Computed values

formula, space group, case, method, remark, result
AuAl2 (gold dialuminide), Fm-3m, substitutional nickel on the aluminum site, RPBE on r²SCAN geometries, not checked against measurements, dissolution energy of Ni with elemental bulk Ni and Al as reference states 0.96 eV
V_O–Cl complex near the a-La2O3/a-SiO2 interface, -, "z = 0.5 Å into amorphous La2O3, with z = 0 at interface 1", HSE06 hybrid DFT, one site in one model, "net spin polarization N↑ − N↓ in charge state +1 0.00 μB; minimum bond length at the Cl atom (Cl–Si bond), charge state +1 2.097 Å; IAO partial charge on Cl (charge state +1) -0.16 e"